Simulation summary

TASK run on rhombohedral NaLi2Au3C6 (R32) finished: direction-averaged hole mass m_h (harmonic mean) = 0.915 m0